DFT results

1. hexagonal Nb4VN5 (P-6m2): PET-OMat-S (machine-learned potential) softest optical mode frequency at q = 0 (negative if unstable) 104.3 1/cm
2. TaSnS2Se2, nanosheet: GGA-PBE (remark: doubtful) workfunction 5.33 eV
3. Na6Cl5I (Cmmm): GGA-PBEsol average volume per atom 24.1 Å³ per atom
4. monoclinic Co3Ir2Si10 (C2/m): GGA-PBE (remark: doubtful: it includes the strain energy of another functional's geometry) formation energy from the elements -0.46 eV atom⁻¹
5. rhombohedral ordered Sn0.2Si0.8C (R3m), +1.5% equibiaxial strain in (0001): GFN1-xTB (tight binding) electron effective mass 0.65 m_0
6. hexagonal BaPtSb (P-6m2): GGA-PBEsol c-axis resistivity–mean free path product 53.74 10⁻¹⁶ Ω m²
7. trigonal TiNb2CN2 (P3m1), +1.2% [11-20] uniaxial strain: r²SCAN average DOS within approximately ±0.2 eV of the Fermi level 0.452 states/eV per atom, energy relative to the unstrained structure 1.381 meV atom⁻¹, uniaxial normal stress (compression negative) 3.770 GPa
8. zinc-blende GaAs (F-43m): GGA-PBE formation energy from the elements -0.35 eV atom⁻¹ [experiment: formation enthalpy = -71 kJ/mol (298 K)]
9. YAH (YAlO3): MS2 (remark: doubtful: it includes the strain energy of another functional's geometry) formation energy from the elements -3.33 eV atom⁻¹ [experiment: YAlO3 (perovskite, Pnma): formation enthalpy = -1813.4 kJ/mol, or -3.7589 eV/atom (298 K)]
10. cubic perovskite AlBiO3: DFT-LDA electron effective mass 0.19 m_0
11. orthorhombic ScB2N3 (Fmm2): GLLB-SC electron effective mass 0.58 m_0
12. hexagonal YMg3Si2 (P6/mmm), at p = 1 GPa: PET-MAD-S 1.6 (machine-learned potential) average volume per atom 20.4 Å³ per atom